Bi2InSbTe6 in Cm, #8 by r2SCAN -> mean electron effective mass 0.28 electron masses
AgPtTi in P4/nmm, #129 by PBEsol -> bulk modulus 166 GPa